According to an estimate of Ce³⁺'s light (r2SCAN+U ΔSCF and a learned potential's force constants), YP3O9 [Cc] has an estimated Stokes shift of the Ce³⁺ emission of 0.17 eV and an estimated spectral width of each of the two luminescence bands of trivalent cerium at 300 K of 171 meV.
According to LDA, ordered Hf0.875Ti0.125O2 [Fm-3m] (compare: mixture) has a volume V calculated within the local density approximation (LDA) of 10.24 Å³/atom and a LDA formation energy of -3.713 eV atom⁻¹.
At the r²SCAN level, Rh4Zn3Al [P4/mmm] shows an average volume per atom of 13.2 Å³/atom.
According to r²SCAN, a (010)-oriented ReWHf surface [Imma] has a surface energy of 3.23 J m⁻².